DFT results

When Ru₁₂W₁₃Mg₄(321) surface [#217] is calculated with r2SCAN meta-GGA, the surface energy is 2.8 J m⁻².
When the (001) surface of La2Mn3O9 [C2/m] is calculated with r2SCAN meta-GGA, the surface energy is 1.3 J m⁻².
When Tl₃CsF₄(301) surface [#6] is calculated with r2SCAN+rVV10, the surface energy is 0.3 J m⁻².
When NbAlO₃(0001) surface [#187] is calculated with r2SCAN meta-GGA (remark: may be polar), the surface energy is 1.7 J m⁻².
We ran r2SCAN meta-GGA on InRu₃Sc₄(210) surface [#123] and found that its surface energy is 1.7 J m⁻².
We ran r2SCAN meta-GGA on the (101) surface of Zr2Mo2C3 [C2/m] and found that its surface energy is 2.2 J m⁻².
When the (0001) surface of Zr3TlC2Sb [P3m1] is calculated with r2SCAN meta-GGA, the surface energy is 0.3 J m⁻².
We ran r2SCAN meta-GGA on Sn₄RhLa₅(010) surface [#63] and found that its surface energy is 0.6 J m⁻².
We ran r2SCAN meta-GGA on Lu₇TlGe₄O₂₀(010) surface [#1] and found that its surface energy is 1.1 J m⁻².
When V₂Ni₆O₉(310) surface [#12] is calculated with r2SCAN meta-GGA, the surface energy is 1.1 J m⁻².
We ran r2SCAN+U+rVV10 on chromium oxytrifluoride(210) surface [#76] and found that its surface energy is 0.4 J m⁻².
When AlCu₄Ca(110) surface [#65] is calculated with r2SCAN meta-GGA, the surface energy is 1.2 J m⁻².